Computed values

formula, space group, method, remark, K/G, v_l [km/s], transverse acoustic velocity [km/s], Debye-averaged speed of sound [km/s], Debye temperature [K], lower limit of lattice thermal conductivity [W m⁻¹ K⁻¹]
Y2PdSi2, C2/m, r2SCAN, "metallic, and in good metals electrons carry most of the heat", 1.68, 5.78, 3.33, 3.70, 405, 0.94
NiTi₃C, "Cmcm, No. 63", r2SCAN, "metallic, and in good metals electrons carry most of the heat", 1.97, 7.36, 4.05, 4.51, 569, 1.5
ordered Ta₀.₅Nb₀.₅Mn₂, "F4̄3m, No. 216", r2SCAN, "metallic, and in good metals electrons carry most of the heat", 1.16, 4.91, 3.11, 3.42, 422, 1.1
SnZnYb, "P6₃mc, No. 186", r2SCAN, "metallic, and in good metals electrons carry most of the heat", 1.38, 3.65, 2.22, 2.45, 258, 0.56